Simulation summary

Q: What does DFT (r2SCAN) give for Ag6ZnGa [P-6m2, No. 187] (at 9 GPa)?
A: The reflectance at 589 nm is 82.94 %, the optical constant n at 589 nm is 0.891, the absorption index k at 589 nm is 4.160 and the absorption index k at 193 nm is 1.486.

Task: estimate the SCAN+rVV10 result for magnesium metasilicate post-perovskite.
Answer: reflectance at 589 nm 7.675 %, optical constant n at 589 nm 1.766, absorption index k at 589 nm 0.000, optical constant n at 193 nm 1.976 and absorption index k at 193 nm 0.054
Experimentally, MgSiO3 (enstatite) has a refractive index of 1.66 (at 589 nm, single listed value).

Task: estimate the DFT (PBEsol) result for Ga3Al2P4Sb [R3m] (-0.75% biaxial strain in the (11-20) plane).
Answer: reflectance at 589 nm 36.87 %, optical constant n at 589 nm 4.060, absorption index k at 589 nm 0.345, optical constant n at 193 nm 1.155 and absorption index k at 193 nm 2.686

Q: What does DFT (r2SCAN) give for ordered Cu5Al0.5In0.5 [P-62m, No. 189]?
A: The reflectance at 589 nm is 80.37 %, the absorption index k at 589 nm is 4.019, the optical constant n at 193 nm is 1.157 and the absorption index k at 193 nm is 1.701.